Simulation summary

When a Zn atom (bonded to 4 O; 3.35 Å from the defect) at interstitial H (charge -1; as a hydroxyl; nearest metals Zn at 2.6 Å, In at 2.6 Å, In at 2.7 Å, Ga at 3.0 Å and Ga at 3.1 Å) in amorphous oxide with a metal composition of In:Ga:Zn = 1:3:2 is calculated with HSE06 on r²SCAN geometries (remark: such values missed their lab check; a learned potential made the glass; metals trap two of the electrons, and in HSE06 such forms are almost never as stable as charge +1), the ⁶⁷Zn quadrupole coupling constant (C_Q) is 25.5 MHz.
We ran HSE06 on r²SCAN geometries on a Zn atom (bonded to 3 O and 1 H; to 4 O without the defect; 1.86 Å from the defect) at an O vacancy holding one H (charge +1; as H on metal; the missing O was bonded to 1 In, 1 Ga and 1 Zn; nearest metals Ga at 2.0 Å, Zn at 2.0 Å, In at 2.5 Å, Zn at 3.2 Å and In at 3.4 Å) in glassy InGaZnO4 (remark: such values missed their lab check; a learned potential made the glass) and found that its ⁶⁷Zn quadrupole coupling constant (C_Q) is -26.1 MHz.